BEEF-vdW gives γ-indium monoselenide (R3m) ((0001) biaxial strain, ε = -2%) a strain energy of 5.677 meV/atom and an average of the two in-plane principal stresses (tension taken as positive) of -1.420 GPa.

r2SCAN predicts that ordered PbGeS0.5Te1.5 (R3m) ((0001) biaxial strain, ε = +3.6%) has a strain energy of 16.44 meV/atom and an average of the two in-plane principal stresses (tension taken as positive) of 2.406 GPa.

PET-OMat-S (machine-learned potential) gives Ga2AlAs3 (P3m1) (+3.6% biaxial strain in the (0001) plane) a strain energy of 26.38 meV/atom and an average of the two in-plane principal stresses (tension taken as positive) of 4.608 GPa.

EAM (force field) predicts that Pt3Ag2Cu (P-3m1) (+2% uniaxial strain along [11-20]) has a strain energy of 3.133 meV/atom and a uniaxial stress (tension positive) of 3.330 GPa.

r2SCAN predicts that α-GeTe (R3m) (-0.5% biaxial strain in the (0001) plane) has a strain energy of 0.407 meV/atom and an average of the two in-plane principal stresses (tension taken as positive) of -0.467 GPa.

r2SCAN gives ordered Sc0.75Al0.25N (R-3m) ((0001) biaxial strain, ε = -1%) a strain energy of 3.891 meV/atom and an average of the two in-plane principal stresses (tension taken as positive) of -5.582 GPa.

PBEsol gives Cd3Hg2Zn3S8 (P3m1) (-2% biaxial strain in the (0001) plane) a strain energy of 5.907 meV/atom and an average of the two in-plane principal stresses (tension taken as positive) of -2.107 GPa.

GFN1-xTB (tight binding) gives ordered AlP0.25As0.75 (R3m) ((0001) biaxial strain, ε = +1%) a strain energy of 1.792 meV/atom and an average of the two in-plane principal stresses (tension taken as positive) of 1.315 GPa.

PBEsol predicts that SrSnV2O8 (P-3m1) ((11-20) biaxial strain, ε = -4.5%) has a strain energy of 22.96 meV/atom and an average of the two in-plane principal stresses (tension taken as positive) of -5.360 GPa.

SevenNet-0 (machine-learned potential) gives BaTiAs2 (P63/mmc) ((0001) plane strained biaxially by +3.6%, remaining dimensions unchanged) a strain energy of 22.03 meV/atom and an average of the two in-plane principal stresses (tension taken as positive) of 3.635 GPa.

GFN1-xTB (tight binding) predicts that 2H-tungsten diselenide (P63/mmc) ((0001) biaxial strain, ε = +2.25%) has a strain energy of 11.58 meV/atom and an average of the two in-plane principal stresses (tension taken as positive) of 4.198 GPa.

PET-OMAD-S+D3(BJ) (machine-learned potential) gives YLuO3 (Pnma) ((001) biaxial strain, ε = +1.5%) a strain energy of 4.530 meV/atom and an average of the two in-plane principal stresses (tension taken as positive) of 3.393 GPa.